DFT-PBEsol predicts that orthorhombic NbZrTi2O8 (Pmm2) has an average volume per atom of 10 A^3/atom.
DFT-PBE gives InAlO3 (C2/m) a mean distance between the aluminum site and the 6 closest atoms of 1.979 Å.